Computed values

compound & space group & method & result \\
\hline
Ba$_{4}$ZrO$_{6}$ & R$\bar{3}$c, rhombohedral & DFT (r2SCAN) & mean force-constant self-term for Ba 102 N/m; mean force-constant self-term for Zr 317 N/m; mean force-constant self-term for O 107 N/m \\
Ti$_{6}$Al$_{2}$C & Fm$\bar{3}$m, cubic & DFT (r2SCAN) & mean force-constant self-term for Ti 127 N/m; mean force-constant self-term for Al 107 N/m; mean force-constant self-term for C 220 N/m \\
ScNbSi$_{2}$O$_{8}$ & I$\bar{4}$m2, tetragonal & DFT (r2SCAN) & mean force-constant self-term for Sc 261 N/m; mean force-constant self-term for Nb 458 N/m; mean force-constant self-term for Si 729 N/m; mean force-constant self-term for O 320 N/m \\
YAl & Cmcm, orthorhombic & DFT (r2SCAN) & mean force-constant self-term for Y 79 N/m; mean force-constant self-term for Al 95 N/m \\